Relaxed structures from a DFT study of the recoil ejection of Ga(OH) from the surface of GaN(0001), with OH on three in four of the top Ga atoms and H2O on the rest

They can include metastable forms, forms that only their symmetry keeps from distorting, and reference structures, such as a clean host or a free molecule. Many lattices were held, and may come from another functional. Learned potentials proposed many of the starting structures, and made any amorphous part.

A slab (48 Ga, 24 H, 48 N and 12 O atoms), relaxed in r2SCAN with the first 57 atoms held:
132
Lattice="11.0056 0 0 -5.5028 9.5311 0 0 0 25.7" pbc="T T F"
H 1.828 0.011 2
H -0.904 1.588 2.001
H 1.827 3.166 2.001
H 7.331 3.188 2
H 4.599 4.765 2.001
H 7.33 6.343 2
H 1.828 6.365 2.001
H -0.904 7.942 2.001
H 1.827 9.52 2.001
N 7.339 0.003 3.021
N 4.586 1.588 2.954
N 10.085 1.588 3.021
N 1.836 3.18 3.021
N 7.339 3.174 3.02
N -0.917 4.766 2.954
N 4.582 4.765 3.021
N -3.667 6.357 3.02
N 1.836 6.351 3.021
N -0.921 7.942 3.021
N 4.586 7.942 2.954
N -3.667 9.528 3.02
Ga 3.708 0.068 3.604
Ga 0.917 1.588 3.64
Ga 6.341 1.589 3.604
Ga 3.708 3.109 3.604
Ga -1.795 3.245 3.604
Ga 0.839 4.766 3.604
Ga 6.42 4.765 3.64
Ga -1.795 6.286 3.604
Ga 3.708 6.422 3.604
Ga 0.917 7.942 3.641
Ga 6.342 7.943 3.604
Ga 3.708 9.463 3.603
N 3.668 0 5.56
N 9.171 0 5.56
N 0.917 1.589 5.56
N 6.42 1.589 5.56
N -1.834 3.177 5.56
N 3.669 3.177 5.56
N 0.917 4.766 5.56
N 6.42 4.766 5.56
N -1.834 6.354 5.56
N 3.669 6.354 5.56
N -4.586 7.943 5.56
N 0.917 7.943 5.56
Ga 1.834 0 6.198
Ga 7.337 0 6.198
Ga -0.917 1.589 6.198
Ga 4.586 1.589 6.198
Ga 1.834 3.177 6.198
Ga 7.337 3.177 6.198
Ga -0.917 4.766 6.198
Ga 4.586 4.766 6.198
Ga -3.668 6.354 6.198
Ga 1.834 6.354 6.198
Ga -0.917 7.943 6.198
Ga 4.586 7.943 6.198
N -0.913 1.6 8.144
N 7.339 6.345 8.145
N 4.586 7.953 8.148
N -3.667 9.529 8.143
N 4.589 1.591 8.163
N 1.836 3.174 8.155
N 7.335 3.167 8.155
N -0.916 4.773 8.153
N 4.587 4.769 8.153
N 1.83 6.357 8.153
N -0.912 7.943 8.156
N 1.826 9.528 8.16
Ga 9.169 0.016 8.791
Ga 0.917 1.58 8.797
Ga 6.419 1.584 8.834
Ga -1.833 3.187 8.808
Ga 3.672 3.178 8.798
Ga 0.914 4.766 8.802
Ga 6.427 4.759 8.799
Ga -1.836 6.358 8.818
Ga 3.666 6.365 8.785
Ga -4.58 7.936 8.789
Ga 0.915 7.94 8.829
Ga -1.835 9.529 8.807
N 9.181 0.044 10.737
N 0.93 1.568 10.741
N 6.423 4.74 10.744
N 3.676 6.388 10.741
N 6.426 7.92 10.734
N 3.661 0 10.754
N 6.413 1.571 10.818
N -1.831 3.204 10.754
N 3.676 3.197 10.777
N 0.923 4.755 10.762
N -1.847 6.362 10.775
N 0.921 7.924 10.793
Ga 1.831 3.164 11.329
Ga 4.6 4.792 11.316
Ga 4.598 7.982 11.303
Ga -0.9 1.628 11.401
Ga 4.566 1.58 11.423
Ga 7.353 3.167 11.429
Ga -0.917 4.781 11.431
Ga 1.849 6.338 11.423
Ga 7.326 6.339 11.417
Ga -0.928 7.948 11.429
Ga -3.668 9.51 11.406
Ga 1.857 9.511 11.43
O -0.651 1.843 13.219
O -0.744 5.106 13.242
O 4.608 5.084 13.237
O 2.187 6.101 13.232
O 6.981 6.226 13.247
O 4.655 8.252 13.228
O -3.97 9.368 13.238
O 2.236 9.371 13.242
O 4.229 1.648 13.252
O 1.91 2.838 13.253
O 7.592 3.264 13.261
O -0.993 8.171 13.259
H 2.759 2.291 13.43
H 5.437 5.643 13.432
H 5.519 8.762 13.426
H 1.087 2.34 13.509
H 3.733 5.543 13.461
H 3.818 8.764 13.459
H 4.28 0.747 13.62
H 9.507 2.084 13.629
H 7.446 5.437 13.583
H 1.435 5.648 13.648
H -3.343 8.727 13.613
H -0.969 7.298 13.686
H 1.562 8.856 13.71
H 6.885 2.823 13.753
H -1.08 4.371 13.772
